Simulation summary

rhombohedral GeSiO3 (R-3, No. 148)
functional: AMSET without the carriers' screening of phonons (r2SCAN's bands fitted to HSE06's, with spin-orbit coupling)
AMSET-calculated hole mobility μh at 900 K: 11 cm²/(V s)
p-type PF_max (AMSET, 900 K): 2.8 μW/(cm K²)
thermoelectric power from AMSET for 10¹⁹ holes/cm³ at 900 K: 312 μV/K
maximum p-type thermoelectric figure of merit at 900 K (assumed κL): 0.21
hole mobility μh at 900 K along the second-highest-mobility axis (AMSET): 10 cm²/(V s)
hole POP scattering rate at 900 K (undoped crystal): 281.4 per ps

monoclinic MgZn2Te3 (Cc, No. 9)
functional: AMSET without the carriers' screening of phonons (r2SCAN's bands fitted to HSE06's, with spin-orbit coupling)
AMSET-calculated hole mobility μh at 900 K: 15 cm²/(V s)
p-type PF_max (AMSET, 900 K): 13.8 μW/(cm K²)
thermoelectric power from AMSET for 10¹⁹ holes/cm³ at 900 K: 436 μV/K
maximum p-type thermoelectric figure of merit at 900 K (assumed κL): 0.81
hole mobility μh at 900 K along the second-highest-mobility axis (AMSET): 15 cm²/(V s)
hole POP scattering rate at 900 K (undoped crystal): 162.6 per ps